PBEsol run on Sc6Rh5Ge (space group Immm), neutral Ge-on-Rh antisite (site 3 of 3), 24-atom cell, from the pure elements finished: ΔE_f = 0.59 eV
PET-MAD-S 1.6 (machine-learned potential) run on Zn₂CdMgTe₄ (space group P3m1, trigonal) (remark: without LO-TO splitting) finished: highest Γ-point phonon frequency = 285 cm^-1
PBEsol run on Cu₄PtNb (space group F4̄3m, cubic), Zn on the Cu site, site fraction 1/16 finished: D(E) averaged from about 0.4 eV below to about 0.4 eV above E_F = 0.476 states/eV per atom
optPBE-vdW run on Co4Ni3Ag (space group P2/m), neutral Ni-on-Ag antisite, 32-atom cell finished: D(E) averaged from about 0.4 eV below to about 0.4 eV above E_F = 1.220 states/eV per atom, near-E_F spin polarization = -71.47 %, net magnetic moment of the simulation cell (spin only) = 34.64 μB, max. atomic spin moment m_s = 1.723 μB
HSE06 run on V₂TaSi₆ (001) surface (space group C222, orthorhombic), 19.2 Å thick film finished: D(E) averaged from about 0.2 eV below to about 0.2 eV above E_F = 0.356 states/eV per atom
r2SCAN run on LaMg₂Si₂ (space group P4/mmm, tetragonal), neutral Si on the Mg site, 40-site supercell, all Δμ = 0 relative to the elemental phases finished: ΔE_f = 1.23 eV
HSE06 run on alpha-PbO2-type MgF₂ (010) surface, 11.1 Å thick film finished: VBM depth below vacuum = 10.18 eV
r²SCAN+rVV10 run on NiPt₂Ti₃Ge₃ (112̄0) surface (space group P3m1, trigonal), 8.2 Å thick film (remark: doubtful: the gap is so narrow that the bands may be crossed or inverted) finished: computed energy gap = 0.13 eV
r²SCAN+SOC run on Nb₃Ta₃As₂P₄ (space group Imm2, orthorhombic), neutral Nb on the Ta site (next to 6 P), 48-atom supercell finished: D(E) averaged from about 0.4 eV below to about 0.4 eV above E_F = 0.191 states/eV per atom
PBEsol run on CaB2O4 (space group P1), neutral O vacancy (site 2 of 4), 28-atom cell finished: computed widest gap in the density of states around E_F = 4.420 eV, computed electronic gap between occupied and empty levels = 4.420 eV
r2SCAN run on AlPd₆La₂ (space group R3̄m, rhombohedral) finished: formation energy per atom = -0.91 eV per atom
PET-OMat-S (machine-learned potential) run on TiMnInS₃ (space group Cmcm, orthorhombic), neutral interstitial In, 36-site supercell, all Δμ = 0 relative to the elemental phases (remark: not the ground state) finished: ΔE_f = 1.84 eV